Within HSE06 on r2SCAN geometries, a Ga atom (bonded to 4 O; 4.00 Å from the defect) at an O vacancy holding two H (charge +2; as one H on metal and a hydroxyl; the missing O was bonded to 1 Ga and 3 Zn; nearest metals Zn at 1.8 Å, Zn at 1.9 Å, Zn at 2.1 Å, Ga at 2.4 Å and In at 3.4 Å) in amorphous InGaZnO_x (In/Ga/Zn molar ratio 1/2/1) (remark: such values missed their lab check; a learned potential made the glass) is found to have a C_Q (e²qQ/h) of ⁷¹Ga of 11.1 MHz.
Within HSE06 on r2SCAN geometries, a Ga atom (bonded to 4 O at 1.82 to 1.85 Å) in amorphous InGaZnO4 of low density (5.53 g/cm³) (defect-free, quenched sample 7) (remark: such values missed their lab check; a learned potential made the glass) is found to have a C_Q (e²qQ/h) of ⁷¹Ga of -7.4 MHz.
A Ga atom (bonded to 5 O; to 4 O without the defect; 3.49 Å from the defect) at interstitial H (charge -1; as H on metal; nearest metals In at 1.7 Å, In at 2.0 Å, Ga at 3.2 Å, Ga at 3.5 Å and In at 3.5 Å) in amorphous In-Ga oxide (In:Ga = 1:1) was studied in r2SCAN (remark: such values missed their lab check; a learned potential made the glass; usually not the lowest form at this charge; includes a lasting rearrangement of the glass), where its C_Q (e²qQ/h) of ⁷¹Ga equals -9.1 MHz and its quadrupolar asymmetry equals 0.13.
A Ga atom (bonded to 5 O at 1.87 to 2.11 Å) in amorphous Ga-Zn oxide (Ga:Zn = 5:1) (defect-free, quenched sample 2) was studied in LAK on r2SCAN geometries (remark: such values missed their lab check; a learned potential made the glass), where its C_Q (e²qQ/h) of ⁷¹Ga equals 11.5 MHz.
A Ga atom (bonded to 4 O; 3.82 Å from the defect) at an O vacancy holding two H (charge 0; as two H on metals; the missing O was bonded to 3 Ga; nearest metals Ga at 1.8 Å, Ga at 1.8 Å, Ga at 2.5 Å, Ga at 3.1 Å and Ga at 3.5 Å) in amorphous Ga2O3 was studied in r2SCAN (remark: such values missed their lab check; a learned potential made the glass), where its C_Q (e²qQ/h) of ⁷¹Ga equals -17.1 MHz and its quadrupolar asymmetry equals 0.63.
A Ga atom (bonded to 5 O at 1.81 to 2.13 Å) in amorphous In-Ga-Zn oxide (In:Ga:Zn = 2:1:2) (defect-free, quenched sample 2) was studied in r2SCAN (remark: such values missed their lab check; a learned potential made the glass), where its C_Q (e²qQ/h) of ⁷¹Ga equals 24.0 MHz and its quadrupolar asymmetry equals 0.88.
A Ga atom (bonded to 4 O; 3.67 Å from the defect) at an O vacancy (charge +2; the missing O was bonded to 1 Ga and 3 Zn; nearest metals Ga at 2.1 Å, Zn at 2.2 Å, Zn at 2.2 Å, Zn at 2.2 Å and Ga at 3.0 Å) in amorphous Ga-Zn-O with Ga:Zn = 1:1 was studied in r2SCAN (remark: such values missed their lab check; a learned potential made the glass; includes a lasting rearrangement of the glass), where its C_Q (e²qQ/h) of ⁷¹Ga equals 21.6 MHz and its quadrupolar asymmetry equals 0.24.
Within LAK on r2SCAN geometries, a Ga atom (with a share of the trapped electrons; neighbours O at 1.89, 1.92 and 1.93 Å; nearest metal Ga at 2.47 Å; 1.39 Å from the defect) at an O vacancy (charge 0; the missing O was bonded to 2 Ga and 1 Zn; nearest metals Ga at 1.4 Å, Ga at 1.4 Å, Zn at 2.1 Å, In at 3.1 Å and Zn at 3.2 Å) in amorphous InGaZnO_x (In/Ga/Zn molar ratio 1/1/2) (remark: such values missed their lab check; a learned potential made the glass) is found to have a C_Q (e²qQ/h) of ⁷¹Ga of 18.7 MHz and a quadrupolar asymmetry of 0.70.